Calculated properties

Crystal & Symmetry & System & Theory & Remark & Result \\
\hline
PdNiSi2 & Pmn21 & -0.5% biaxial strain in the (100) plane & SCAN & - & density of states within about 0.2 eV of the Fermi level 0.242 states/eV per atom \\
EuGeN2 & P3m1 & -2% biaxial strain in the (0001) plane & DFT-PBEsol & doubtful & density of states within about 0.2 eV of the Fermi level 0.706 states/eV per atom; spin polarisation near the Fermi level 88.75 % \\